Task: estimate the r²SCAN+rVV10 result for NO2F (Cmc21).
Answer: computed band gap 5.0 eV